Formula; Case; Functional; Remark; Bader charge on Sr at the site of attack [e]; Bader charge on the leaving O atom [e]; Bader charge of the fluorine from the molecule [e]; Transferred-H Bader charge [e]
SrTiO3 (amorphous); reaction Sr-O + HF → Sr-F + H-O of one molecule with one Sr-O bond, at one 2.59 Å bond picked as typical, with the attacked Sr bonded to 7 O, and the leaving O to 1 Ti and 3 Sr at angles of 106°, 110° and 118° to the bond, in the product; r²SCAN+rVV10; "a learned potential made the glass; other bonds change too; the molecule falls apart with no barrier; the attacked bond doesn't fully break"; 1.63; -1.38; -0.85; 0.62